Zr2Ru3Al (P4/mmm) by r2SCAN → electrons per atom (filled shells, Zr 4d) 2.9, band centre from the Fermi level (filled shells, Zr 4d) -2.63 eV, electrons per atom (filled shells, Ru 4d) 7.4, band centre from the Fermi level (filled shells, Ru 4d) -2.27 eV, electrons per atom (filled shells, Al 3p) 2.0, band centre from the Fermi level (filled shells, Al 3p) -3.41 eV